| formula | symmetry | system | method | remark | highest phonon wavenumber at q = 0 (without LO–TO splitting) [cm^-1] |
|---|---|---|---|---|---|
| ScAlWO6 | P-31c | - | BEEF-vdW | without LO-TO splitting | 787 |
| Ti3Pd5 | P4/mmm | +1.6% biaxial strain in the (110) plane | MEAM (force field) | without LO-TO splitting | 253 |
| Hf2SnSSe5 | Cm | +3% axial strain in the [010] direction | PET-OMat-S+D3(BJ) (machine-learned potential) | without LO-TO splitting | 282 |
| GaBPSb | I2_12_12_1 | - | HSE06 hybrid DFT | without LO-TO splitting | 638 |
| NbIrCo | P6_3/mmc | +3.6% axial strain in the [11-20] direction | GGA-PBEsol | without LO-TO splitting | 255 |
| HfZr2S4Se2 | P-3m1 | - | PET-OMat-S+D3(BJ) (machine-learned potential) | without LO-TO splitting | 336 |
| V4In2CO | P-3m1 | - | GGA-PBEsol | without LO-TO splitting | 693 |
| Na2MoO2Te2 | C2/c | - | r2SCAN meta-GGA | without LO-TO splitting | 908 |
| Ga5AlP4As2 | P3m1 | - | HSE06 hybrid DFT | without LO-TO splitting | 479 |
| YGeTe | P4/nmm | - | PET-MAD-S 1.6 (machine-learned potential) | without LO-TO splitting | 171 |
| ScTiPtGa | P4mm | - | HSE12 | without LO-TO splitting | 272 |
| ordered Mg0.4Cd0.6S | R3m | - | r2SCAN meta-GGA | without LO-TO splitting | 393 |
| YInGe2O7 | C2 | +2% biaxial strain parallel to (001) | r2SCAN meta-GGA | without LO-TO splitting | 896 |
| Ni2PtCo | P4/mmm | - | EAM (force field) | without LO-TO splitting | 285 |
| BaRu2S4O2 | C2 | on the lattice of CaRu2S4O2 | MACE-MPA-0 (machine-learned potential) | without LO-TO splitting | 521 |
| Ru3Pt | Pm-3m | lattice fixed to that of Fe3Pt | HSE06 hybrid DFT | without LO-TO splitting | 200 |
| Ca4As2HI | R-3m | - | PET-OMat-S (machine-learned potential) | without LO-TO splitting | 650 |
| Ga4NAs3 | Amm2 | - | GFN1-xTB (tight binding) | without LO-TO splitting | 320 |
| HgBeZnTe3 | P3m1 | - | r2SCAN meta-GGA | without LO-TO splitting | 462 |
| LaZrGe | P4/nmm | - | PET-OMat-S (machine-learned potential) | without LO-TO splitting | 207 |
| InCu | P63/mmc | at 20 GPa | PET-MAD-S 1.6 (machine-learned potential) | without LO-TO splitting | 325 |
| ZnLa2SiO6 | R-3 | - | r2SCAN meta-GGA | without LO-TO splitting | 761 |
| MgCaO2 | R-3m | - | r2SCAN+D3(BJ) | without LO-TO splitting | 537 |
| HfZrCoNi | Amm2 | -1% biaxial strain in the (001) plane | GGA-PBEsol | without LO-TO splitting | 229 |